crystal & space group & method & result \\
\hline
YNi6Ga4 & P-6m2 & r2SCAN & n(Y 4d) per atom summed over filled states 2.1; Y 4d-band center vs. E$_{F}$ (occupied states) -2.75 eV; n(Ni 3d) per atom summed over filled states 8.9; Ni 3d-band center vs. E$_{F}$ (occupied states) -1.90 eV; n(Ga 4s) per atom summed over filled states 1.2; Ga 4s-band center vs. E$_{F}$ (occupied states) -7.13 eV \\
C8H4Cl2N2 & C2/c & r²SCAN+rVV10 & n(Cl 3p) per atom summed over filled states 5.0; occupied Cl 3p band centre relative to the VBM -3.18 eV \\
Eu(H$_{2}$PO$_{4}$)$_{2}$ & P1 & r²SCAN+rVV10 & n(P 3p) per atom summed over filled states 0.8; occupied P 3p band centre relative to the VBM -9.64 eV; n(O 2p) per atom summed over filled states 4.3; occupied O 2p band centre relative to the VBM -7.66 eV \\
Ba$_{3}$Au$_{2}$Sn$_{4}$ & C2/m & r2SCAN & n(Sn 5p) per atom summed over filled states 3.4; Sn 5p-band center vs. E$_{F}$ (occupied states) -2.07 eV \\
Ag$_{2}$EuSrS$_{2}$F$_{2}$ & P4mm & r2SCAN & n(S 3p) per atom summed over filled states 5.0; S 3p-band center vs. E$_{F}$ (occupied states) -4.22 eV; n(F 2p) per atom summed over filled states 5.6; F 2p-band center vs. E$_{F}$ (occupied states) -7.08 eV \\
Hf$_{4}$AuZn & P4/mmm & r2SCAN & n(Hf 5d) per atom summed over filled states 3.1; Hf 5d-band center vs. E$_{F}$ (occupied states) -1.91 eV; n(Au 5d) per atom summed over filled states 9.5; Au 5d-band center vs. E$_{F}$ (occupied states) -5.48 eV; n(Zn 3d) per atom summed over filled states 9.9; Zn 3d-band center vs. E$_{F}$ (occupied states) -7.44 eV \\
Ti$_{2}$CoIrSb$_{2}$ & Pm & r2SCAN & n(Ti 3d) per atom summed over filled states 2.9; occupied Ti 3d band centre relative to the VBM -1.74 eV; n(Co 3d) per atom summed over filled states 8.1; occupied Co 3d band centre relative to the VBM -1.55 eV; n(Ir 5d) per atom summed over filled states 8.1; occupied Ir 5d band centre relative to the VBM -3.08 eV \\
SrSn$_{2}$Br$_{6}$·5H$_{2}$O & C2/c & r²SCAN+rVV10 & n(H 1s) per atom summed over filled states 0.4; occupied H 1s band centre relative to the VBM -7.74 eV; n(Br 4p) per atom summed over filled states 5.5; occupied Br 4p band centre relative to the VBM -1.80 eV \\
Ca$_{3}$Y$_{4}$Se$_{8}$ & C2/m & r²SCAN+rVV10 & n(Y 4d) per atom summed over filled states 2.0; n(Se 4p) per atom summed over filled states 4.9; Se 4p-band center vs. E$_{F}$ (occupied states) -4.31 eV \\
ScZr$_{4}$Zn & P4/mmm & r2SCAN & n(Sc 3d) per atom summed over filled states 1.8; Sc 3d-band center vs. E$_{F}$ (occupied states) -1.05 eV; n(Zr 4d) per atom summed over filled states 3.2; Zr 4d-band center vs. E$_{F}$ (occupied states) -1.45 eV; n(Zn 3d) per atom summed over filled states 9.9; Zn 3d-band center vs. E$_{F}$ (occupied states) -7.34 eV \\
KAg$_{2}$NbBr$_{8}$ & P$\bar{1}$ & r²SCAN+rVV10 & n(K 3p) per atom summed over filled states 6.0; occupied K 3p band centre relative to the VBM -12.95 eV; n(Ag 4d) per atom summed over filled states 9.9; occupied Ag 4d band centre relative to the VBM -2.54 eV; n(Nb 4d) per atom summed over filled states 3.6; n(Br 4p) per atom summed over filled states 5.4 \\
La$_{2}$ScPd$_{3}$Al$_{4}$ & P$\bar{4}$m2 & r2SCAN & n(La 5d) per atom summed over filled states 2.1; La 5d-band center vs. E$_{F}$ (occupied states) -1.98 eV; n(La 4f) per atom summed over filled states 0.1; La 4f-band center vs. E$_{F}$ (occupied states) -1.54 eV; n(Sc 3d) per atom summed over filled states 1.7; Sc 3d-band center vs. E$_{F}$ (occupied states) -1.43 eV \\
CaGdGa$_{3}$O$_{7}$ & Cmm2 & r2SCAN & n(Gd 5d) per atom summed over filled states 1.1; occupied Gd 5d band centre relative to the VBM -2.19 eV; n(Gd 4f) per atom summed over filled states 7.1; occupied Gd 4f band centre relative to the VBM -2.47 eV; n(Ga 4s) per atom summed over filled states 0.5; occupied Ga 4s band centre relative to the VBM -4.97 eV \\
Bi$_{2}$SbTe$_{3}$ & P$\bar{3}$m1 & r²SCAN+rVV10 & n(Bi 6s) per atom summed over filled states 1.9; Bi 6s-band center vs. E$_{F}$ (occupied states) -11.09 eV; n(Bi 6p) per atom summed over filled states 2.9; Bi 6p-band center vs. E$_{F}$ (occupied states) -3.21 eV; n(Sb 5s) per atom summed over filled states 1.9; Sb 5s-band center vs. E$_{F}$ (occupied states) -9.44 eV \\
Zr3TiO8 & I-42m & r2SCAN & n(Zr 4d) per atom summed over filled states 1.7; occupied Zr 4d band centre relative to the VBM -3.27 eV; n(Ti 3d) per atom summed over filled states 2.0; occupied Ti 3d band centre relative to the VBM -2.92 eV; n(O 2p) per atom summed over filled states 4.9; occupied O 2p band centre relative to the VBM -2.28 eV \\
Bi$_{4}$SnTe$_{7}$ & P$\bar{3}$m1 & r²SCAN+rVV10 & n(Te 5s) per atom summed over filled states 1.9; occupied Te 5s band centre relative to the VBM -10.90 eV; n(Te 5p) per atom summed over filled states 4.3; occupied Te 5p band centre relative to the VBM -2.41 eV \\
Zr6NiPb2 & P-62m & r2SCAN & n(Zr 4d) per atom summed over filled states 3.1; Zr 4d-band center vs. E$_{F}$ (occupied states) -1.42 eV; n(Ni 3d) per atom summed over filled states 8.7; Ni 3d-band center vs. E$_{F}$ (occupied states) -2.57 eV; n(Pb 6s) per atom summed over filled states 1.4; Pb 6s-band center vs. E$_{F}$ (occupied states) -9.19 eV \\
BaHfF$_{6}$ & Fm$\bar{3}$m & r2SCAN & n(Ba 5p) per atom summed over filled states 5.9; occupied Ba 5p band centre relative to the VBM -7.88 eV; n(Hf 5d) per atom summed over filled states 1.4; occupied Hf 5d band centre relative to the VBM -1.76 eV; n(F 2p) per atom summed over filled states 5.7; occupied F 2p band centre relative to the VBM -0.85 eV \\
Pb3SnCl8 & C2 & r²SCAN+rVV10 & n(Pb 6s) per atom summed over filled states 2.0; occupied Pb 6s band centre relative to the VBM -6.47 eV; n(Pb 6p) per atom summed over filled states 1.2; n(Sn 5s) per atom summed over filled states 1.9; occupied Sn 5s band centre relative to the VBM -4.33 eV; n(Sn 5p) per atom summed over filled states 1.4 \\
La2Pd3GaSn4 & P-4m2 & r2SCAN & n(Ga 4s) per atom summed over filled states 1.1; Ga 4s-band center vs. E$_{F}$ (occupied states) -6.87 eV; n(Ga 4p) per atom summed over filled states 2.1; Ga 4p-band center vs. E$_{F}$ (occupied states) -3.82 eV; n(Sn 5s) per atom summed over filled states 1.3; Sn 5s-band center vs. E$_{F}$ (occupied states) -7.82 eV \\
LiLaMg$_{11}$ & C2/m & r2SCAN & n(La 5d) per atom summed over filled states 3.1; La 5d-band center vs. E$_{F}$ (occupied states) -1.14 eV; n(La 4f) per atom summed over filled states 0.1; La 4f-band center vs. E$_{F}$ (occupied states) -0.84 eV \\
La$_{4}$PtIn & F$\bar{4}$3m & r2SCAN & n(In 5s) per atom summed over filled states 1.2; In 5s-band center vs. E$_{F}$ (occupied states) -5.36 eV; n(In 5p) per atom summed over filled states 2.1; In 5p-band center vs. E$_{F}$ (occupied states) -1.73 eV \\
Y2RuAuC & P4/mmm & r2SCAN & n(Y 4d) per atom summed over filled states 2.0; Y 4d-band center vs. E$_{F}$ (occupied states) -2.56 eV; n(Ru 4d) per atom summed over filled states 7.2; Ru 4d-band center vs. E$_{F}$ (occupied states) -2.35 eV; n(Au 5d) per atom summed over filled states 9.6; Au 5d-band center vs. E$_{F}$ (occupied states) -4.63 eV \\
TcSO$_{6}$F & P2$_{1}$/c & r²SCAN+rVV10 & n(Tc 4d) per atom summed over filled states 4.2; occupied Tc 4d band centre relative to the VBM -4.04 eV; n(S 3p) per atom summed over filled states 1.2; occupied S 3p band centre relative to the VBM -6.60 eV; n(O 2p) per atom summed over filled states 4.6; occupied O 2p band centre relative to the VBM -2.44 eV \\